DFT results

* RbLuTe4 (space group P4/nbm): r²SCAN+rVV10 electrons per atom (filled shells, Rb 4p) 6.0, band centre from the valence band top (filled shells, Rb 4p) -12.12 eV, electrons per atom (filled shells, Lu 5d) 2.0, electrons per atom (filled shells, Lu 4f) 14, band centre from the valence band top (filled shells, Lu 4f) -5.87 eV, electrons per atom (filled shells, Te 5s) 1.8
* CoPdTe4 (space group P2/m): r²SCAN+rVV10 energy of formation -0.27 eV/atom
* CaAgZn2 (space group Cmcm): r²SCAN permittivity at 633 nm (ε1) -13, permittivity at 633 nm (ε2) 15
* triclinic NbRbO3: r²SCAN energy of formation -2.73 eV/atom
* RbTl(BH4)2 (space group R-3m): r²SCAN mean electron mass 1.10 m_e
* monoclinic ScBr3 (space group C2/m, #12): r²SCAN+rVV10 hole density of states mass 2.4 m_e, effective density of valence states at 300 K 9.5e+19 per cm³, distance to the next valence band 0.02 eV
* cubic NpBaF6 (space group Fm-3m, #225): r²SCAN sizes of spin moments (with spin-orbit coupling, Np) 2.45 μB, net spin moment (with spin-orbit coupling) 2.88 μB per formula unit
* tetragonal W4Ta (space group I4/m, #87): r²SCAN unscreened plasma energy of free electrons 6.72 eV, plasmonic quality −ε1/ε2 at 633 nm 0.08, sunlight absorbed by an opaque piece 38 %, daylight through a 10 nm film 20 %, width of hyperbolic range 0.00 eV, mean interband ε2 from 800 to 2500 nm 30